With r²SCAN+rVV10, we obtain for the (01-13) facet of CeThO4 [P-3m1] (remark: may be polar) a surface energy per unit area of 1.3 J m⁻². Calculations on the (101) facet of Cs8(SH)4(SeH)3F [Pm] with r²SCAN+rVV10 yield a surface energy per unit area of 0.2 J m⁻². Calculations on PbTi3O7 [P2_1/m] with DD-r²SCANH with spin-orbit coupling yield an excess of the smallest direct bandgap over the fundamental bandgap at the DD-r2SCANH level of 0.36 eV. With DFT (r2SCAN), we obtain for the (100) facet of Co2MnAl [Fm-3m] a surface energy per unit area of 2.3 J m⁻². With DFT (r2SCAN), we obtain for CsAlSi4Te10 [I-4] a total magnetic moment per atom of 0.0 Bohr magnetons per atom. With DFT (r2SCAN), we obtain for the (10-17) facet of La2OS [R-3m] a vacuum work function of 2.0 eV. With DFT (r2SCAN), we obtain for MnAs2O6 [P-31m] a total magnetic moment per atom of 0.0 Bohr magnetons per atom. Calculations on BaLa2SnOSe [P4/nmm] with r²SCAN+rVV10 yield a shear modulus μ of 29 GPa and a Young's modulus E of 73 GPa. With DFT (r2SCAN), we obtain for Hf4Sb2N3 [P-3m1] a cell volume per atom of 17 Å^3/atom. With DFT (r2SCAN), we obtain for Ge2SiN4 [R-3] a cell volume per atom of 12 Å^3/atom. With DFT (r2SCAN), we obtain for the (010) surface of La3Ta3N8 [P21/c] a surface energy per unit area of 1.3 J m⁻². Calculations on the (010) surface of β-B2O3 [Cmc21] with DFT (r2SCAN) yield an ionization energy of 8.3 eV.